When an isolated sheet of CoSe (space group P4/nmm) (3-layer-thick film) is calculated with PBE+D3(BJ), the cleavage energy is 0.72 J/m².

We ran r²SCAN+D3(BJ) on an isolated sheet of tetragonal BiOI (3-layer-thick film) and found that its cleavage energy is 0.27 J/m².

We ran rVV10 on an isolated sheet of MoWTe4 (space group Pmma) (2-layer-thick film) and found that its cleavage energy is 0.47 J/m².

We ran r²SCAN+D3(BJ) on a sheet of HfZrS4 (space group C2/m) (1 layer) and found that its cleavage energy is 0.33 J/m².